DFT results

compound & space group & system & measured & functional & result \\
\hline
hexagonal OS$_4$SnSr$_3$ & P6$_3$/mmc & - & - & DFT-r2SCAN & crystal density 3.93 g/cm3; energy relative to competing phases 272 meV per atom; E$_{coh}$ per atom 4.36 eV/atom \\
tetragonal CuFe$_8$O$_{16}$Zn$_3$ & P$\bar{4}$m2 & - & - & r²SCAN+U & crystal density 5.31 g/cm3; energy relative to competing phases 28 meV per atom \\
trigonal STl$_2$ & P$\bar{3}$m1 & - & STl2 (R-3): density 8460 kg/m³ (298 K), cohesive energy 2.52 eV per atom (heats of formation) & r²SCAN+rVV10 & crystal density 8.13 g/cm3; energy relative to competing phases 18 meV per atom; E$_{coh}$ per atom 3.00 eV/atom; Fermi-level density of states 0.06 per eV per atom \\
monoclinic CrO$_6$Rh$_3$ & Pc & - & - & r²SCAN+U & crystal density 7.60 g/cm3; energy relative to competing phases 28 meV per atom \\
tetragonal In$_2$SbTe$_5$ & I4/mmm & - & - & r²SCAN+rVV10 & crystal density 6.70 g/cm3; energy relative to competing phases 119 meV per atom; E$_{coh}$ per atom 2.76 eV/atom; Fermi-level density of states 0.37 per eV per atom \\
triclinic BiInNbTe$_5$ & P1 & - & - & r²SCAN+rVV10 & crystal density 6.63 g/cm3; energy relative to competing phases 39 meV per atom; E$_{coh}$ per atom 3.44 eV/atom; Fermi-level density of states 0.24 per eV per atom \\
trigonal GaNbO$_6$Ru & P312 & - & - & DFT-r2SCAN & crystal density 6.27 g/cm3; energy relative to competing phases 176 meV per atom; E$_{coh}$ per atom 5.56 eV/atom \\
CuO & I41/acd & - & CuO (tenorite, C2/c): density 6.5 g/cm³ (mineral specific gravity) & r²SCAN+U & crystal density 6.79 g/cm3; energy relative to competing phases 56 meV per atom \\
orthorhombic Al$_3$Pt$_2$Si & Cmc2$_1$ & - & - & DFT-r2SCAN & crystal density 8.52 g/cm3; energy relative to competing phases 116 meV per atom; E$_{coh}$ per atom 5.25 eV/atom; Fermi-level density of states 0.37 per eV per atom \\
orthorhombic Ba$_2$N$_8$Si$_5$ & Pmn2$_1$ & - & - & DFT-r2SCAN & crystal density 4.63 g/cm3; energy relative to competing phases -18 meV per atom; E$_{coh}$ per atom 5.75 eV/atom \\
FeNi3Ge4 & Pm & - & - & DFT-PBEsol & crystal density 8.33 g/cm3; energy relative to competing phases 8 meV per atom; Fermi-level density of states 0.37 per eV per atom \\
cubic AlMnOsTi & F$\bar{4}$3m & - & - & r²SCAN+rVV10 & crystal density 9.50 g/cm3; energy relative to competing phases 40 meV per atom; E$_{coh}$ per atom 5.70 eV/atom; Fermi-level density of states 1.07 per eV per atom \\
tetragonal Ni$_3$Sc$_3$Y$_2$ & P4/mmm & - & - & DFT-r2SCAN & crystal density 5.07 g/cm3; energy relative to competing phases 48 meV per atom; E$_{coh}$ per atom 4.59 eV/atom; Fermi-level density of states 1.06 per eV per atom \\
triclinic Ag$_2$S$_4$SiZn & P1 & - & Ag2S4SiZn (monoclinic, Pc): density 4.366 g/cm³ (calculated from X-ray cell) & DFT-r2SCAN & crystal density 4.36 g/cm3; energy relative to competing phases -15 meV per atom; E$_{coh}$ per atom 3.56 eV/atom \\
monoclinic InSb$_4$ScSr$_3$ & Cc & - & - & DFT-r2SCAN & crystal density 4.77 g/cm3; energy relative to competing phases 53 meV per atom; E$_{coh}$ per atom 3.48 eV/atom \\
triclinic PtSb$_4$Si$_4$Te$_{11}$ & P1 & - & - & r²SCAN+rVV10 & crystal density 5.91 g/cm3; energy relative to competing phases 79 meV per atom; E$_{coh}$ per atom 3.33 eV/atom \\
orthorhombic GaH$_4$K & Pnma & - & - & DFT-r2SCAN & crystal density 2.11 g/cm3; energy relative to competing phases -51 meV per atom; E$_{coh}$ per atom 2.43 eV/atom \\
hexagonal CCr$_2$In & P6$_3$/mmc & - & - & DFT-r2SCAN & crystal density 7.07 g/cm3; energy relative to competing phases -11 meV per atom; E$_{coh}$ per atom 4.26 eV/atom; Fermi-level density of states 0.34 per eV per atom \\
triclinic Ag$_2$Pd$_5$Si$_3$ & P$\bar{1}$ & - & - & DFT-r2SCAN & crystal density 9.30 g/cm3; energy relative to competing phases 39 meV per atom; E$_{coh}$ per atom 4.50 eV/atom; Fermi-level density of states 0.19 per eV per atom \\
monoclinic O$_5$Y$_2$Zn$_2$ & P2$_1$/c & - & - & DFT-r2SCAN & crystal density 5.31 g/cm3; energy relative to competing phases 73 meV per atom; E$_{coh}$ per atom 5.63 eV/atom \\
triclinic NbO$_5$Ti$_2$ & P$\bar{1}$ & - & - & r²SCAN+U & crystal density 5.09 g/cm3; energy relative to competing phases 36 meV per atom \\
alpha-SeSn & - & NM calculation & SeSn (Pnma): cohesive energy 619 kJ/mol (heats of formation); SeSn (orthorhombic, Pnma): density 6.18 g/cm³ & r²SCAN+rVV10 & crystal density 6.04 g/cm3; E$_{coh}$ per atom 3.56 eV/atom \\
WFeBi2 & C2/m & - & - & r²SCAN+rVV10 & crystal density 11.72 g/cm3; energy relative to competing phases 93 meV per atom; E$_{coh}$ per atom 4.51 eV/atom; Fermi-level density of states 0.50 per eV per atom \\
monoclinic InMoO$_3$ & P2$_1$/c & - & - & DFT-r2SCAN & crystal density 6.25 g/cm3; energy relative to competing phases 77 meV per atom; E$_{coh}$ per atom 5.12 eV/atom; Fermi-level density of states 0.11 per eV per atom \\